Calculated properties

- θ-Al2O3 (C2/m), interstitial S, in the lowest form on its migration path: PBEsol (remark: not checked against measurements) lowest principal value of the elastic dipole (positive if it expands the crystal) (charge 0) 11.9 eV, middle principal value of the elastic dipole (positive if it expands the crystal) (charge 0) 16.2 eV, highest principal value of the elastic dipole (positive if it expands the crystal) (charge 0) 32.2 eV
- monoclinic hafnium oxide (P21/c, #14), nitrogen–yttrium complex (N_O–Y_Hf), lowest formation energy configuration for each q: HSE06 (remark: not checked against measurements) lowest principal value of the elastic dipole (positive if it expands the crystal) (charge +4, Fermi level at the valence band top) 12.6 eV, middle principal value of the elastic dipole (positive if it expands the crystal) (charge +4, Fermi level at the valence band top) 29.1 eV, highest principal value of the elastic dipole (positive if it expands the crystal) (charge +4, Fermi level at the valence band top) 29.8 eV